Calculated properties

| formula | symmetry | case | functional | remark | result |
|---|---|---|---|---|---|
| otherwise H-passivated Si(001)-(2×1) surface | - | band of the bend of H bonded to two Si (mixed with the bend of SiH bonded to two Si; the higher in wavenumber of 2 such; one mode per cell) at the reacting site after the step Cl* + H* → HCl(g) (with both atoms from the first of two neighbouring top atoms that aren't dimerised (SiH-Cl and SiH-H); each site atom also has an outer H), slab model with a cell area of 2.4 nm² | rev-vdW-DF2 | not checked against measurements; the product may have lower forms | surface-normal component of the infrared intensity per cell 0.9 km/mol |
| a-SiO₂ (4.1 OH/nm²) | - | band of the bend of OH bonded to Si (mixed with the rock of CH3 bonded to C; rock of CH2 bonded to C and N; the higher in wavenumber of 2 such; 2 modes per cell) at the reacting site after the step O-H* + SiMe3(NEt2) → O-SiMe2(NEt2)* + CH4, slab model with a cell area of 1.5 nm² | r²SCAN+rVV10 | such values missed their lab check in r2SCAN+rVV10; one small patch, and a learned potential made the glass; the product may have lower forms | harmonic wavenumber of the lowest mode in the band 1205 cm^-1; highest harmonic frequency in the band 1223 cm^-1 |
| antipolar orthorhombic (Pbca) HfO2 with Mg on 6.25% of the cation sites and compensating vacancies on 3.12% of the O sites | - | clamped to the polar phase's (111) plane at +2% biaxial strain, in its own lowest orientation, one quasi-random Hf30Mg2O62 cell | r²SCAN+rVV10 | - | mean net Bader charge of Mg 1.77 e; mean net Bader charge of Hf 2.73 e; mean net Bader charge of O -1.38 e |
| gaseous Mo(NtBu)(OH) | - | name: (tert-butylimido)(hydroxo)molybdenum | binary-encounter-Bethe (BEB) theory on G0W0 levels//ωB97X-D3(BJ) | not checked against measurements | ⟨σ_ion v⟩ for Maxwellian electrons at kT_e = 2 eV 9.5e-16 m³/s; ⟨σ_ion v⟩ for Maxwellian electrons at kT_e = 3 eV 6.2e-15 m³/s; ⟨σ_ion v⟩ for Maxwellian electrons at kT_e = 5 eV 3.5e-14 m³/s; ⟨σ_ion v⟩ for Maxwellian electrons at kT_e = 10 eV 1.6e-13 m³/s |
| wurtzite GaN | P63mc | Be on Ga's site next to a vacancy of N, charge 0, C3v symmetry, local vibrational mode: the 3rd highest of 3, in a phonon gap | HSE06 at r²SCAN's lattice | its lab check passed, but had no case like this | ω_harm 446 cm^-1 |
| aluminium nitride | - | aluminum-site palladium (Pd_{Al}), charge 0, spin 3/2, about C3v symmetry, nucleus: N with 4 Al at 1.89 to 1.91 Å, 3.07 Å from the atom with the most spin | DD-PBE0 on HSE06 geometries | - | ¹⁴N isotropic hyperfine coupling constant 1.32 MHz; ¹⁴N dipolar HFCC A_dip (A∥ = A_iso + 2A_dip) 0.43 MHz; ¹⁴N nuclear quadrupole coupling constant 0.10 MHz; spin-up minus spin-down electron count in the atom's Voronoi cell 0.025 electrons |
| bare WC(0001), ending in W | - | ordered monolayer of the carboxylic acid C11H5F17O2 (R-COOH → RCOO* + ½ H2, R = 1H,1H,2H,2H-perfluorodecyl), 2.73 molecules per nm², 1 per cell | r²SCAN+rVV10 on rev-vdW-DF2 geometries | not checked against measurements; a carboxylate has bent over, and binds through its carbon too | SAM formation energy per molecule vs the unfunctionalized surface and gas-phase precursor (negative if exothermic) -2.71 eV |
| yttrium replacing Hf at the (011) twin boundary in monoclinic HfO₂ | - | defect charge -1, 1 atom per 1.13 nm² of GB plane | GGA-PBEsol | not checked against measurements; no finite-size charge correction; the two grains differ in potential | E_seg,min (from a substitutional site in bulk HfO₂, negative if bound) -0.90 eV |
| reaction RuF₅* + Al* → RuF₄* + AlF* on Al-terminated RuAl(100) precovered with 14.9 Al per nm² | - | periodic surface cell of 1.07 square nanometres | rev-vdW-DF2 | this method missed its lab check on clean surfaces' barriers; the surface itself rearranges; the layer is metastable; the clean surface's value is doubtful; the barrier may be too low, as DFT didn't follow the whole path; further bonds break past the saddle | ETS(covered) − ETS(clean), both relative to the gas phase 0.75 eV |
| IrF* dissociation to Ir* and F* on Ir(111) at a preadsorbed N coverage of 3.9 nm⁻² | - | periodic surface cell of 1.03 square nanometres | optB88-vdW//rev-vdW-DF2 | the same calculation in rev-vdW-DF2 missed its lab check on clean surfaces' barriers | forward barrier Ea,fwd, referenced to the adsorbed reactant 1.42 eV; Ea of the reverse step, with the products adsorbed apart as the reference 0.42 eV; ETS(covered) − ETS(clean), both relative to the gas phase 0.75 eV |
| ceria (ceric oxide) | - | cerium-site scandium (Sc_{Ce}), total spin moment of 3 μB in the +2 charge state and 2 μB in the +1 charge state | r²SCAN | the same atoms are lower as another defect; such values missed their lab check | accepting-mode phonon energy ħΩ for charge state +2, along the +2/+1 configuration coordinate 26 meV; Franck–Condon relaxation energy in charge state +1 after a vertical transition from charge state +2 1.03 eV; Huang–Rhys S of the final charge state +1 after a vertical transition at the geometry of charge state +2 29; accepting-mode phonon energy ħΩ for charge state +1, along the +2/+1 configuration coordinate 31 meV |
| gaseous NbI5 | - | name: niobium pentaiodide | binary-encounter-Bethe (BEB) theory on G0W0 levels//ωB97X-D3(BJ) | not checked against measurements | peak electron-impact total ionization cross section (TICS) 33.9 Å²; position of the maximum in the electron ionisation cross-section 52 eV |
| m-phase ZrO₂ (P21/c) with a cerium content of 6.25% of all cations | - | on a (001) polar-phase template at +2% epitaxial strain, in its own energetically favored orientation, one Zr₃₀Ce₂O₆₄ quasirandom configuration | HSE06 on r²SCAN+rVV10 geometries | not checked against measurements | highest occupied state relative to that of the polar Pca2_1 film (anion alignment) 0.02 eV; conduction band minimum relative to that of the polar Pca21 film (aligned at the anions) 0.26 eV |
| germanium | - | nitrogen at a substitutional site adjacent to an oxygen interstitial defect (N_{Ge}–Oᵢ), at the measured lattice, charge +1, Cs symmetry, atom: the defect's O, with 2 Ge as neighbours | r²SCAN | - | Einstein frequency along the stiffest axis (all other atoms fixed) 810 cm^-1; Einstein-oscillator wavenumber ν̃_E for one atom vibrating along its second-stiffest axis in an otherwise rigid lattice 339 cm^-1; Einstein wavenumber along the softest principal axis (all other atoms fixed) 122 cm^-1 |
| 3-atom Re cluster on single-layer hexagonal BN | - | non-reacted adsorption configuration | GGA-PBEsol | the same calculation in r2SCAN+rVV10 missed its lab check; the flat form may be barely stable, or a saddle; the flat form isn't level | energy of the heaped or upright form relative to the flat-lying form -0.37 eV |
| Si-terminated hexagonal MoSi₂(10-11) slab with F in a subsurface interstitial position | - | most favorable subsurface site in the top 2.15 Å for the most weakly adsorbed atom at a coverage of 5.6 F atoms per nm² (4 per supercell), the rest left on the surface | rev-vdW-DF2 | metastable, as a structure with a displaced host atom lies lower | Δr_max of the host atoms (due to all F in the cell) 0.66 Å; total host strain energy E_strain from all F atoms in the cell 3.02 eV |